Crystal; Space group; System; Theory; Remark; Result
Tl3VSe4; I-43m, no. 217; interstitial H; DD-RSH-CAM; -; "(+/0) level relative to the valence band maximum 0.56 eV; (+/0) level's depth below the conduction band minimum 2.03 eV"
calcium selenogallate; Fddd, no. 70; Li atom occupying a Ca lattice site, Wyckoff position 16g (0.12, 0.12, 0.37); r²SCAN with HSE06 band edges; further charges may be stable; "(0/-) level relative to the valence band maximum 0.43 eV; (0/-) level's depth below the conduction band minimum 2.60 eV"
Ag6Mo10O33; P-1; C on O's site, site 2i at 0.19 0.18 0.52; r²SCAN with HSE06 band edges; -; "(2+/+) level relative to the valence band maximum 1.63 eV; (2+/+) level's depth below the conduction band minimum 1.49 eV"
lead tetraborate; Pmn21, no. 31; C atom occupying an O lattice site, on the 4b lattice site at 0.22, 0.87, 0.32; r²SCAN with HSE06 band edges; further charges may be stable; "(-/2-) level relative to the valence band maximum 3.60 eV; (-/2-) level's depth below the conduction band minimum 2.03 eV"
A-lanthanum sesquioxide; -; pair made of interstitial H and a N atom occupying an O lattice site; r2SCAN; "N_O–H_i(+5) may not be converged; the host may rearrange around N_O–H_i(+2)"; (5+/2+) level relative to the valence band maximum 0.73 eV
CuGaOS; P21/c; Si on Ga's site; DD-RSH-CAM; -; "(+/0) level relative to the valence band maximum 2.08 eV; (+/0) level's depth below the conduction band minimum 0.03 eV"
SrCaMgSbAs; Cmc21; Ni on Mg's site; r²SCAN+rVV10 with HSE06 band edges; -; "(+/0) level relative to the valence band maximum 0.05 eV; (+/0) level's depth below the conduction band minimum 1.51 eV; (0/-) level relative to the valence band maximum 0.81 eV; (0/-) level's depth below the conduction band minimum 0.75 eV"
zinc monoxide; -; pair made of a N atom occupying an O lattice site and an Al atom occupying a Zn lattice site; r2SCAN; -; (+/0) level relative to the valence band maximum -0.05 eV
Ba4Hf3O10; I4/mmm, no. 139; interstitial H; HSE06; -; "(+/-) level relative to the valence band maximum 3.33 eV; (+/-) level's depth below the conduction band minimum 1.85 eV"
Y6WO12; R-3, no. 148; Nb atom occupying a W lattice site; DD-RSH-CAM; -; "(+/-) level relative to the valence band maximum 1.68 eV; (+/-) level's depth below the conduction band minimum 4.11 eV"
dizinc stannate; Cmmm, no. 65; Al atom occupying a Zn lattice site; HSE06; -; "(+/0) level relative to the valence band maximum 2.47 eV; (+/0) level's depth below the conduction band minimum 0.01 eV"
AgCuAl2Se4; I-42m, no. 121; Al-on-Cu antisite; HSE06; further charges may be stable; "(2+/0) level relative to the valence band maximum 1.48 eV; (2+/0) level's depth below the conduction band minimum 0.27 eV"
In3AsSe6; P-1; In vacancy, site 2i at 0.24 0.68 0.28; HSE06; -; "(-/3-) level relative to the valence band maximum 1.18 eV; (-/3-) level's depth below the conduction band minimum 0.24 eV"
lithium hydride; Fm-3m, no. 225; Cu atom occupying a Li lattice site; HSE06; -; "(2+/+) level relative to the valence band maximum 0.65 eV; (2+/+) level's depth below the conduction band minimum 3.32 eV; (+/0) level relative to the valence band maximum 1.39 eV; (+/0) level's depth below the conduction band minimum 2.58 eV"
titanium niobate; Cm, no. 8; vacancy on the O sublattice, at (0.54, 0, 0.55), Wyckoff 2a; r²SCAN with HSE06 band edges; "further charges may be stable; By its imaginary polar vibration the perfect crystal would distort at 0 K, and these numbers are for the undistorted form"; "(2+/+) level relative to the valence band maximum 3.49 eV; (2+/+) level's depth below the conduction band minimum 0.04 eV"
germanium; -; pair made of interstitial F and a substitutional S atom; r2SCAN; -; (+/-) level relative to the valence band maximum 0.54 eV
4H-carborundum; -; pair made of a C self-interstitial and an Al atom occupying a Si lattice site; r2SCAN; -; "(3+/+) level relative to the valence band maximum -0.29 eV; (+/0) level relative to the valence band maximum 1.17 eV; (0/-) level relative to the valence band maximum 1.66 eV; (-/2-) level relative to the valence band maximum 2.66 eV"
wurtzite beryllium monoxide; -; pair made of a vacancy on the Be sublattice and a vacancy on the Be sublattice; PBE0; "v_Be–v_Be(+1) can rearrange into a lower defect; the host may rearrange around v_Be–v_Be(+1); v_Be–v_Be can rearrange into a lower defect"; (+/0) level relative to the valence band maximum 1.55 eV
monoclinic hafnium(IV) oxide; -; pair made of a W atom occupying a Hf lattice site and a Sr atom occupying a Hf lattice site; r2SCAN; -; "(0/-) level relative to the valence band maximum 2.73 eV; (-/2-) level relative to the valence band maximum 3.32 eV; (2-/3-) level relative to the valence band maximum 4.74 eV"
wurtzite ZnS; P63mc; Cl on S's site; r²SCAN with HSE06 band edges; -; "(+/-) level relative to the valence band maximum 3.24 eV; (+/-) level's depth below the conduction band minimum 0.19 eV"
ordered Sc0.125Al0.875N; Cm, no. 8; Al-on-N antisite, on the 4b lattice site at 0.03, 0.26, 0.18; r²SCAN with HSE06 band edges; further charges may be stable; "(+/0) level relative to the valence band maximum 3.53 eV; (+/0) level's depth below the conduction band minimum 1.81 eV; (0/-) level relative to the valence band maximum 5.14 eV; (0/-) level's depth below the conduction band minimum 0.21 eV"
tungsten(IV) sulfide; P-6m2, no. 187; vacancy on the S sublattice, Wyckoff position 2g (0, 0, 0.4); r²SCAN+rVV10 with HSE06 band edges; further charges may be stable; "(0/-) level relative to the valence band maximum 1.32 eV; (0/-) level's depth below the conduction band minimum 0.36 eV"
Bi2W2O9; Pbcn, no. 60; vacancy on the O sublattice, crystallographic site 8d, x/a = 0.25, y/b = 0.01, z/c = 0.41; r²SCAN with HSE06 band edges; further charges may be stable; "(2+/0) level relative to the valence band maximum 2.81 eV; (2+/0) level's depth below the conduction band minimum 0.76 eV"
CH10AlFN2O6P2; Cmcm, no. 63; Mg atom occupying an Al lattice site; r²SCAN+rVV10 with HSE06 band edges; further charges may be stable; "(0/-) level relative to the valence band maximum 2.15 eV; (0/-) level's depth below the conduction band minimum 5.18 eV"